{"formula": "CeScO₂Se", "sg": "P4mm, tetragonal", "xc": "r²SCAN", "volume [Å^3/atom]": 19.1}
{"formula": "LaZn₂AlGe", "sg": "P4/nmm, tetragonal", "xc": "r²SCAN", "maximum ρλ over the transport axes [×10⁻¹⁶ Ω m²]": 36.7}
{"formula": "Mg₃Ga₄Al₇", "sg": "C2/m, monoclinic", "xc": "r²SCAN", "DOS at the Fermi level [per eV per atom]": 0.30}
{"formula": "Cu₃CrS₄", "sg": "P-43m, cubic", "xc": "r²SCAN", "ħω_p (intraband, unscreened) [eV]": 1.51, "lowest plasmon excitation energy [eV]": 0.51, "width Δ(ħω) of the transparency band above the plasmon [eV]": 0.12, "αs (opaque sample) [%]": 73, "T_vis of a 10 nm film [%]": 50, "mean imaginary part of the interband dielectric function from 800 to 2500 nm": 2.5}
{"formula": "Ti₂CoNiPt₂Al₂", "sg": "P-4m2, tetragonal", "xc": "r²SCAN", "distance between the nearest titanium and nickel atoms [Å]": 2.62, "distance between the nearest titanium and platinum atoms [Å]": 2.62, "distance between the nearest cobalt and aluminum atoms [Å]": 2.63, "distance between the nearest platinum and aluminum atoms [Å]": 2.63}
{"formula": "Li5BiS4", "sg": "Immm", "xc": "HSE06", "theoretical E_gap [eV]": 2.44}
{"formula": "BaCaHg2F8", "sg": "I-4m2", "xc": "r²SCAN", "conduction-band effective mass [m_0]": 0.57}
{"formula": "CsYS₄", "sg": "P4/nbm, tetragonal", "xc": "r2SCAN+rVV10", "conduction-band effective mass [m_0]": 0.62}
{"formula": "LiInSn2Br6", "sg": "R3", "xc": "r2SCAN + spin-orbit coupling", "spin splitting of the valence band [meV]": 0.00, "VB spin-splitting coefficient α [eV Å]": 0.14, "CB spin splitting [meV]": 120, "conduction band spin splitting parameter αc [eV Å]": 0.71}
{"formula": "TiPt₂Au", "sg": "Pmmn, orthorhombic", "xc": "r²SCAN", "formation energy [eV per atom]": -0.72}
{"formula": "La₂PdPt", "sg": "Amm2, orthorhombic", "xc": "r²SCAN", "avg. Bader charge (La) [e]": 1.44, "avg. Bader charge (Pd) [e]": -1.28, "avg. Bader charge (Pt) [e]": -1.61}
{"formula": "CrTi₂O₅", "sg": "P-1, triclinic", "xc": "r2SCAN+U", "3d orbital population per Cr atom (occupied states)": 4.1, "occupied Cr 3d band center relative to the valence band maximum [eV]": -3.91, "3d orbital population per Ti atom (occupied states)": 2.0, "occupied Ti 3d band center relative to the valence band maximum [eV]": -4.68, "2p orbital population per O atom (occupied states)": 5.0, "occupied O 2p band center relative to the valence band maximum [eV]": -5.18}
{"formula": "Rh₃Ir₂Cu", "sg": "P4/mmm, tetragonal", "xc": "r²SCAN", "avg. Bader charge (Rh) [e]": 0.00, "avg. Bader charge (Ir) [e]": -0.08, "avg. Bader charge (Cu) [e]": 0.16}
{"formula": "Sr₃Pd₂Au₂Sn₄", "sg": "Immm, orthorhombic", "xc": "r²SCAN", "volume [Å^3/atom]": 26.6}
{"formula": "Ca₄RhPd₂", "sg": "R-3m, rhombohedral", "xc": "r²SCAN", "ε″ (interband, 3 eV)": 4.1, "ε″ (interband, 5 eV)": 4.3}
{"formula": "Sc₅MgRh₆", "sg": "Immm, orthorhombic", "xc": "r²SCAN", "intraband plasma frequency [eV]": 4.34, "RMS Fermi velocity [×10⁵ m/s]": 6.75, "ρ·λ [×10⁻¹⁶ Ω m²]": 18.9, "minimum plasma energy ħω_p [eV]": 4.06, "largest principal value of ωp [eV]": 4.72, "resistivity scaling figure of merit ρλ for the best axis [×10⁻¹⁶ Ω m²]": 17.0}
{"formula": "Ca₃ZnO", "sg": "Pm-3m, cubic", "xc": "r²SCAN", "remark": "metallic, and in good metals electrons carry most of the heat", "K/G": 1.67, "speed of longitudinal sound waves [km/s]": 5.54, "vt [km/s]": 3.20, "vm [km/s]": 3.55, "θD [K]": 376, "minimal lattice thermal conductivity (k_min) [W/(m·K)]": 0.84}
{"formula": "HfPdSi", "sg": "P21/m", "xc": "HSE06", "theoretical E_gap [eV]": 0.00}
{"formula": "BaSrMgAl", "sg": "F-43m, cubic", "xc": "r²SCAN", "R(450 nm) [%]": 61, "R(550 nm) [%]": 65, "R(633 nm) [%]": 59, "R(650 nm) [%]": 57}
{"formula": "Co₃AlSi₅", "sg": "C2/c, monoclinic", "xc": "r²SCAN", "ε′(633 nm)": -3.1, "imaginary part of the dielectric constant at a wavelength of 633 nm": 6.6}
{"formula": "C6H8N2O6", "sg": "C2/c", "xc": "r2SCAN+rVV10", "formation energy [eV per atom]": -0.64}
{"formula": "MgCoMn₃O₈", "sg": "C2/m, monoclinic", "xc": "r2SCAN+U", "magnitude of the Co quadrupole coupling constant [MHz]": 26.8, "highest zero-field quadrupole resonance frequency of the Co nuclei [MHz]": 5.68}
{"formula": "ScRu₆Ga₅", "sg": "Cmmm, orthorhombic", "xc": "r²SCAN", "C11 [GPa]": 342, "C12 [GPa]": 120, "C13 [GPa]": 151, "C22 [GPa]": 340, "C23 [GPa]": 152, "C33 [GPa]": 308}
{"formula": "K₂PbSnO₄", "sg": "Pmn2₁, orthorhombic", "xc": "r2SCAN shifted to the HSE06 gap", "long-wavelength refractive index": 1.88, "electronic contribution to the dielectric constant": 3.52, "RI at 589 nm": 1.95, "long-wavelength Δn": 0.117, "refractive-index anisotropy at 589 nm": 0.162, "Abbe value": 15}